First-principles data

Crystal & Symmetry & Method & Result & measured \\
\hline
InSc$_{2}$C & #166 & DFT-r2SCAN & D$_{calc}$ 4.857 g cm⁻³; mean nearest-neighbor separation 2.524 Å; lattice parameter along the a axis 3.345 Å; c-axis lattice parameter 22.95 Å; mean bond length between the C site and its 6 nearest neighbours 2.286 Å & - \\
PtCu3 & Cmmm & r2SCAN+D3(BJ)-ATM+SOC & calculated energy band gap 0.00 eV & PtCu3 (disordered fcc (A1), Fm-3m): band gap = 0 eV (metallic, no gap) \\